First-principles data

HSE06 on r2SCAN+rVV10 geometries run on free-standing (101) slab of polar orthorhombic (Pca21) HfO2 with 4 cation layers, bulk P ∥ c, clean slab (remark: this method missed its lab check; the k-mesh can miss a band edge) finished: ionisation potential from the bulk valence band maximum at the positively polarised face = 6.60 eV, depth of the bulk valence band maximum below the vacuum level of the negative polar face = 7.80 eV
one-shot HSE06 on r2SCAN+rVV10 orbitals and geometries run on slab model of the monoclinic ZrO2 (001) surface (P21/c, free-standing, 6 cation layers), 27 Å² surface cell, 1 HCl added to each of the top and bottom faces (remark: not checked against measurements; sensitive to the arrangement of H; the k-mesh can miss a band edge) finished: ionization potential (IP) at the face with the higher vacuum level = 8.07 eV, IP (surface with the lower vacuum level) = 8.03 eV, electron affinity of the surface with the higher vacuum level = 2.99 eV, electron affinity (E_vac − EC), lower-E_vac surface = 2.96 eV, calculated energy band gap (counting any surface states) = 5.07 eV
one-shot HSE06 on r2SCAN+rVV10 orbitals and geometries run on a free-standing (001) film of 6 cation layers cut from tetragonal (P42/nmc) Hf0.5Zr0.5O2, indexed on a 3.6 × 3.6 × 5.2 Å cell, Hf and Zr in alternate planes, with 2 HF taken up on each face per 26 Å² cell (remark: not checked against measurements; it may have no barrier to the lower form; sensitive to the arrangement of H; only metastable; the k-mesh can miss a band edge) finished: ionisation energy (mean of both faces) = 8.43 eV, electron affinity χ (two-surface average) = 2.57 eV, calculated energy band gap (counting any surface states) = 5.86 eV